Calculated properties

## Sc3RuAl2 in P4/mmm, tetragonal
PBEsol results
theoretical band gap: 0.00 eV

## MgHfPd in P4/nmm, tetragonal
HSE06 results
theoretical band gap: 0.00 eV

## ScIn3Se4Te2 in Cm, monoclinic
HSEsol+SOC results
theoretical band gap: 0.21 eV

## Mo6IrCu in P4/mmm, tetragonal
HSEsol results
theoretical band gap: 0.00 eV

## Ti2Rh in I4/mmm, -1% uniaxial strain along [001]
WC+SOC results
theoretical band gap: 0.00 eV
experimental value: unstrained Ti2Rh (phase not stated): band gap 0 eV (a metal, no gap)

## In2ZrF6 in P-3m1, trigonal, -3.6% biaxial strain in the (0001) plane
HSE06 results
theoretical band gap: 3.74 eV

## SrNi2Si2 in I4/mmm, tetragonal, -3.6% biaxial strain in the (001) plane, other dimensions held
HSE06 results
theoretical band gap: 0.00 eV

## SnSiO4 in I-4, tetragonal, at 7.5 GPa
PBEsol results
theoretical band gap: 2.60 eV